DFT results

rVV10 predicts that HfNb2O4 (I41/amd) (on the lattice of HfV2O4) has a density of states N(E) averaged over approximately E_F ± 0.4 eV of 0.276 states/eV per atom.

DFT-LDA gives TaIn2F8 (C2/m) a density of states N(E) averaged over approximately E_F ± 0.4 eV of 0.060 states/eV per atom.

vdW-DF3-opt2 gives Y10PN (P2/m) a density of states N(E) averaged over approximately E_F ± 0.4 eV of 1.204 states/eV per atom.

DFT (PBEsol) predicts that SrIrZnCd (Cm) has a density of states N(E) averaged over approximately E_F ± 0.4 eV of 0.503 states/eV per atom, a highest phonon frequency at q = 0 for the cell used in the calculation of 211.4 cm-1 and a SrIrZn2–SrIrCd2 mixing energy (R3m endmembers as reference) of 60.41 meV/atom.

r2SCAN+D3(BJ)-ATM gives Zr3TiV4Ge4 (I4mm) a density of states N(E) averaged over approximately E_F ± 0.4 eV of 0.483 states/eV per atom.

DFT (PBEsol) predicts that YRhPb (P4/nmm) has a density of states N(E) averaged over approximately E_F ± 0.4 eV of 0.689 states/eV per atom and a highest phonon frequency at q = 0 for the cell used in the calculation of 175.0 cm-1.

optB88-vdW gives BaSrCuO2Se (I4/mmm) (biaxial ε_∥ = +0.5%, (001) plane) a density of states N(E) averaged over approximately E_F ± 0.4 eV of 0.374 states/eV per atom.

DFT (PBEsol) predicts that AlAu2Cu9 (P-3m1) has a density of states N(E) averaged over approximately E_F ± 0.4 eV of 0.318 states/eV per atom.